DFT results

Ti2CuAl9 (P-3m1) by GGA-PBEsol -> lowest optical-branch frequency at the BZ center (negative for an imaginary mode) 48.45 cm^-1, e-ph resistivity at 300 K (I ∥ ab) 15.18 μΩ·cm, c-axis electron-phonon resistivity at 300 K 32.43 μΩ·cm, electron-phonon coupling constant λ 0.414, electron mean free path at 300 K 7.475 nm
CuHg2GaS4 (I-4) by LDA -> lowest optical-branch frequency at the BZ center (negative for an imaginary mode) 37.26 cm^-1
Al3P2As (C222), at 3 GPa by r²SCAN -> lowest optical-branch frequency at the BZ center (negative for an imaginary mode) 109.4 cm^-1, average lattice thermal conductivity at 300 K 49.04 W/mK, direction-averaged lattice contribution to the thermal conductivity at 300 K with every element isotopically pure 49.04 W/mK
magnesium hexafluorosilicate (MgSiF6) (Fm-3m) by SevenNet-0 (machine-learned potential) -> lowest optical-branch frequency at the BZ center (negative for an imaginary mode) -59.67 cm^-1
TiVZn4 (F-43m) by GGA-PBEsol (remark: not the ground state) -> lowest optical-branch frequency at the BZ center (negative for an imaginary mode) 84.06 cm^-1
GaAl3P4 (P3m1), same cell size and shape as GaAl3As4 by GGA-PBEsol -> lowest optical-branch frequency at the BZ center (negative for an imaginary mode) 74.71 cm^-1, direction-averaged optical dielectric constant 9.317, polarization-averaged long-wavelength refractive index 3.052
Cu2ZrP2 (P-3m1), same cell size and shape as Cu2ZrAs2 by HSE12 -> lowest optical-branch frequency at the BZ center (negative for an imaginary mode) 86.35 cm^-1
WMoIrCu (Pmmm) by HSE06 -> lowest optical-branch frequency at the BZ center (negative for an imaginary mode) 116.7 cm^-1